{"formula": "gaseous Y(OH)(OiPr)2", "case": "name: hydroxodiisopropoxoyttrium", "xc": "B2GP-PLYP-D3(BJ)//ωB97X-D3(BJ)", "remark": "not checked against measurements", "ionisation energy (vertical) [eV]": 9.40, "adiabatic ionization potential [eV]": 8.62, "VEA [eV]": 0.21, "electron affinity E(optimized neutral) − E(optimized anion) [eV]": 0.44, "VDE (anion) [eV]": 0.65}
{"formula": "gaseous SeH(NEt2)", "case": "name: (diethylamido)hydridoselenium", "xc": "ωB97M-V//ωB97X-D3(BJ)", "remark": "not checked against measurements", "ionisation energy (vertical) [eV]": 8.77, "adiabatic electron affinity (anion is a weakly bound complex of fragments) [eV]": 0.53, "anion VDE (anion is a weakly bound complex of fragments) [eV]": 2.50}